MgZrCoIn in F-43m | DFT (PBEsol) | lowest optical phonon frequency at Γ (imaginary shown as negative): 151.2 cm-1
C28H20N2O2S2 in P21/c, at 2 GPa | PET-MAD-S 1.6+D3(BJ) (machine-learned potential) | lowest optical phonon frequency at Γ (imaginary shown as negative): 37.27 cm-1
monoclinic ferrocene (C10H10Fe), pressurized to 4 GPa | rVV10 | lowest optical phonon frequency at Γ (imaginary shown as negative): 70.25 cm-1
HfTiN2O in I4mm | SevenNet-0+D3(BJ) (machine-learned potential) | lowest optical phonon frequency at Γ (imaginary shown as negative): 106.8 cm-1
CrFeRhGe in F-43m | HSE06 hybrid DFT (remark: doubtful: the run may have ended in a false, metastable or unconverged electronic or spin state) | lowest optical phonon frequency at Γ (imaginary shown as negative): -237.1 cm-1
CoNiAl in I4mm | DFT (PBEsol) | lowest optical phonon frequency at Γ (imaginary shown as negative): 205.7 cm-1
C2Cl4N3P in Cmcm, pressurized to 2 GPa | HSE06+D3(BJ) | lowest optical phonon frequency at Γ (imaginary shown as negative): 41.02 cm-1
FeCo2Pt5Ni2 in P2/m | SevenNet-0 (machine-learned potential) | lowest optical phonon frequency at Γ (imaginary shown as negative): 30.45 cm-1
Ga4Al3P3Sb4 in R3m | SevenNet-0 (machine-learned potential) | lowest optical phonon frequency at Γ (imaginary shown as negative): 19.91 cm-1
C7H7NO3S in P-1, pressurized to 6 GPa | rVV10 | lowest optical phonon frequency at Γ (imaginary shown as negative): 73.92 cm-1
PbZnTe2 in R3m, ε_biax = +2% in the (0001) plane, all other strains zero | rVV10 | lowest optical phonon frequency at Γ (imaginary shown as negative): 20.79 cm-1
Ba6Mn2N6O in R-3 | DFT (PBEsol) | lowest optical phonon frequency at Γ (imaginary shown as negative): 56.20 cm-1